Calculated properties

Ca3HgTl [Pmc21], compare: mixture | RPBE against the same mixture | ΔE_RPBE vs. competing-phase mixture 10 meV per atom
Ra2SrMoO6 [I4/m], compare: mixture | RPBE against the same mixture | ΔE_RPBE vs. competing-phase mixture -31 meV per atom
K3Na2Lu7O13 [Pmn2_1], compare: mixture | RPBE against the same mixture | ΔE_RPBE vs. competing-phase mixture 27 meV per atom
LiTl2GaF6 [Fm-3m], compare: mixture | RPBE against the same mixture | ΔE_RPBE vs. competing-phase mixture 37 meV per atom
ZrSiSb [P4/nmm], compare: mixture | RPBE against the same mixture | ΔE_RPBE vs. competing-phase mixture 48 meV per atom
Zr2AlN [P63/mmc], compare: mixture | RPBE against the same mixture | ΔE_RPBE vs. competing-phase mixture 22 meV per atom
ThIrGe [Pnma], compare: mixture | RPBE against the same mixture | ΔE_RPBE vs. competing-phase mixture -14 meV per atom
NaLi2AlF6 [Pc], compare: mixture | RPBE against the same mixture | ΔE_RPBE vs. competing-phase mixture 36 meV per atom
β-copper(II) diphosphate, compare: mixture | RPBE against the same mixture | ΔE_RPBE vs. competing-phase mixture 4 meV per atom
PbBe(OH)4 [P2_1], compare: mixture | RPBE against the same mixture | ΔE_RPBE vs. competing-phase mixture 26 meV per atom
yttrium dodecaboride [Fm-3m], compare: mixture | RPBE against the same mixture | ΔE_RPBE vs. competing-phase mixture -19 meV per atom
NiMnAl2O6 [R3], compare: mixture | RPBE against the same mixture | ΔE_RPBE vs. competing-phase mixture 38 meV per atom
PdAuSn8 [C222], compare: mixture | RPBE against the same mixture | ΔE_RPBE vs. competing-phase mixture 16 meV per atom
K2NaIF2 [P4/mmm], compare: mixture | RPBE against the same mixture | ΔE_RPBE vs. competing-phase mixture 43 meV per atom
(S4)(PF6)2 [C2/m], compare: mixture | RPBE against the same mixture | ΔE_RPBE vs. competing-phase mixture 40 meV per atom
HfMoO4(TeO3) [P3m1], compare: mixture | RPBE against the same mixture | ΔE_RPBE vs. competing-phase mixture -18 meV per atom
ZrCuSiP [P4/nmm], compare: mixture | RPBE against the same mixture | ΔE_RPBE vs. competing-phase mixture 10 meV per atom
CuNiO2 [P3_121], compare: mixture | RPBE against the same mixture | ΔE_RPBE vs. competing-phase mixture 51 meV per atom
Y2InAs [Cmcm], compare: mixture | RPBE against the same mixture | ΔE_RPBE vs. competing-phase mixture 31 meV per atom
LiScZrO4 [Pmc2_1], compare: mixture | RPBE against the same mixture | ΔE_RPBE vs. competing-phase mixture 6 meV per atom
Cd(OH)Cl·4H2O [P1], compare: mixture | RPBE against the same mixture | ΔE_RPBE vs. competing-phase mixture 10 meV per atom
Cs2Li5Zn2Cl11 [R3], compare: mixture | RPBE against the same mixture | ΔE_RPBE vs. competing-phase mixture -7 meV per atom
jadeite (NaAlSi2O6) [C2/c], compare: mixture | RPBE against the same mixture | ΔE_RPBE vs. competing-phase mixture 71 meV per atom
Mg5PbBi2 [P-3m1], compare: mixture | RPBE against the same mixture | ΔE_RPBE vs. competing-phase mixture 24 meV per atom